DFT results

The (311) surface plane of ScNi4Zn (F-43m, #216) (NM calculation) was studied in r2SCAN, where its surface formation energy equals 2.13 J/m^2. Within r2SCAN+rVV10, Na2Sn2Se3 (I213) is found to have a volume per atom of 26.4 Å³/atom. Within a fit to the RPA's screening (on r2SCAN's bands), Cu2MgSiSe4 (I-4) is found to have a reciprocal screening length of 1.22 Å⁻¹. Within RPBE, Zr2Be17 (R-3m, #166) is found to have a RPBE-calculated hydrogen adsorption energy ΔE_H* of -0.94 eV. Within r2SCAN, Zr2Be2Pb (P4/mbm) is found to have a bulk modulus B of 113 GPa. HoPdAs (Pnma, #62) was studied in r2SCAN, where its bulk modulus B equals 119 GPa. Within HSE06, Cu2CdSn3S8 (R-3m, #166) is found to have a calculated lowest direct bandgap of 1.68 eV and a calculated band-gap energy (incl. SOC) of 1.52 eV. MgInPSe (R3m, #160) was studied in r2SCAN+rVV10, where its mass per unit volume equals 3.99 g cm⁻³, its decomposition energy ΔEd (compound minus competing phases) equals 68 meV/atom and its energy of cohesion equals 3.52 eV per atom. Co on Sc's site in Ba3ScBi3 (Cmce) was studied in the study of a defect (r2SCAN+rVV10, against HSE06's band edges), where its E_f(defect) at EF = (EV + EC)/2 for the most favorable chemical potentials equals 1.62 eV. Within r2SCAN+rVV10, the neutral point defect V_S in Ba2HfS4 (I4/mmm, #139) (S-rich limit) is found to have a formation enthalpy of 2.53 eV. Within r2SCAN, the neutral point defect V_N in Nd4ZrN5 (I4, #79) (N-rich limit) is found to have a formation enthalpy of 3.48 eV. Within r2SCAN, the (010) surface plane of BaBe2Si2O7 (Pmn21, #31) (remark: about 0.6 eV less on a face of like energy) is found to have an electron affinity at the semilocal level of 0.32 eV and an E_vac − E_VBM (semilocal DFT) of 6.94 eV. Na2GeSe3 (P21/c, #14) was studied in r2SCAN+rVV10, where its magnetic moment equals 0.00 μ_B/atom. Within r2SCAN+rVV10, ordered In0.75Ga0.25P (I-42m, #121) is found to have a mass per unit volume of 4.65 g cm⁻³, a decomposition energy ΔEd (compound minus competing phases) of 10 meV/atom and an energy of cohesion of 3.53 eV per atom. The (001) surface plane of ZrMoSi (Pnma, #62) was studied in r2SCAN, where its surface formation energy equals 2.53 J/m^2. Within r2SCAN, ordered CdSe0.875S0.125 (F-43m, #216) is found to have a dimensionless Fröhlich parameter α (electrons) of 0.40, an Eb of the large electron polaron of 10.7 meV, a mp* (large electron polaron) of 0.109 m_0, a Fröhlich αh of 1.05, a Fröhlich polaron binding energy for holes of 28.2 meV and a m_pol* (large hole polaron) of 1.005 m_0. Within r2SCAN, YSc2O4 (Pm, #6) is found to have a bulk modulus B of 166 GPa. Within r2SCAN+U, scaled to measurement, hexagonal RbMgF3 (P63/mmc, #194) is found to have a Mn²⁺ emission energy (r2SCAN+U) of 2.13 eV. LaGd15Bi16O48 (R3) was studied in HSE06, where its calculated band-gap energy (incl. SOC) equals 3.68 eV. Within r2SCAN, Pb2Ir2O7 (Fd-3m, #227) is found to have a volume per atom of 12.3 Å³/atom. Within r2SCAN, the (201) surface plane of Sr3CaRu2O9 (P21/c, #14) (remark: may be polar) is found to have a surface formation energy of 1.17 J/m^2. The (001) surface plane of La5Ge4 (Pnma, #62) was studied in r2SCAN, where its surface formation energy equals 0.84 J/m^2. Zr3Co (Cmcm, #63) was studied in r2SCAN, where its shear modulus G equals 39 GPa and its tensile modulus equals 105 GPa. Within r2SCAN+rVV10, MgNi7C32O32 (R3, #146) is found to have a calculated bandgap energy of 0.00 eV.